DFT results

[MACE-MPA-0 (machine-learned potential)] InAlWO₆ [P3̄1c], (0001) in-plane biaxial strain of +3%, no out-of-plane cell relaxation: energy relative to the unstrained cell = 26.10 meV/atom, mean in-plane stress, positive in tension = 11.34 GPa